Simulation summary

crystal; space group; case; functional; remark; result
ZrO2; P42/nmc; interstitial Fe; r2SCAN with HSE06 band edges; "a lower state may be missing; less sure for a partly filled d or f shell; a charge may not be stable; the host's gap may be too narrow"; "transition level ε(0/−) measured from the VBM 5.27 eV; transition level ε(0/−) measured down from the CBM 0.44 eV; transition level ε(−/2−) measured from the VBM 5.41 eV; transition level ε(−/2−) measured down from the CBM 0.30 eV"
elemental silicon; -; carbon-bismuth pair (CSi–BiSi), M_tot = 0 μ_B at q = +1, M_tot = 1 μ_B at q = 0; HISS; this method missed its lab check; "transition level ε(+/0) measured from the VBM 0.98 eV; transition level ε(+/0) measured down from the CBM 0.44 eV"
orthorhombic ordered Mg₀.₅Zn₀.₅O; Pmc2₁, No. 26; barium atom occupying a zinc lattice site (BaZn), ordered alloy; HSE06; the host's gap may be too narrow; "transition level ε(+/0) measured from the VBM 0.22 eV; transition level ε(+/0) measured down from the CBM 3.64 eV"
monoclinic hafnium(IV) oxide; -; tungsten-scandium pair (WHf–ScHf), most favourable atomic arrangement for each defect charge; DD-r2SCAN; not checked against measurements; "transition level ε(+/0) measured from the VBM 3.39 eV; dε(+1/0)/dP, referenced to the VBM 14 meV/GPa; d[EC − ε(+1/0)]/dP -6 meV/GPa"